Calculated properties

UNaRb2Te4 (P2/m) by r²SCAN+rVV10 → hull distance 57 meV per atom
CeHoZn2As2O2 (P4mm) by DFT (r2SCAN) (remark: 4f levels left out) → hull distance 9 meV per atom
In12Sn3Sb (P4/mmm) by DFT (r2SCAN) → hull distance 101 meV per atom
TaTi2Sr3O9 (P-3m1) by r²SCAN+U → hull distance 2 meV per atom
NiPd6Cu (P4/mmm) by DFT (r2SCAN) → hull distance 21 meV per atom
Zr5TiNi6 (C2/m) by DFT (r2SCAN) → hull distance 43 meV per atom, cohesive energy E_c 5.49 eV per atom, N(E_F) 0.74 per eV per atom, bare Sommerfeld coefficient 21.0 mJ/(mol K²), crystallographic density D_x 7.39 g/cm3
Na3LiNp2N6 (C2/m) by DFT (r2SCAN) → hull distance 94 meV per atom
Ga2In8Ag (Immm) by DFT (r2SCAN) → hull distance 86 meV per atom
AlVTa (Imma) by DFT (r2SCAN) → hull distance 70 meV per atom
Fe4TiHf5 (P4/mmm) by DFT (r2SCAN) → hull distance 78 meV per atom, cohesive energy E_c 5.60 eV per atom, N(E_F) 0.39 per eV per atom, bare Sommerfeld coefficient 9.2 mJ/(mol K²), crystallographic density D_x 11.79 g/cm3, spin-orbit-corrected formation energy per atom -0.095 eV per atom
Rb2KHg3F12 (P-1) by DFT (r2SCAN) → hull distance 22 meV per atom, cohesive energy E_c 2.70 eV per atom, crystallographic density D_x 5.03 g/cm3, spin-orbit-corrected formation energy per atom -1.915 eV per atom
Cu2LuCeO2Te2 (P4mm) by DFT (r2SCAN) → hull distance 56 meV per atom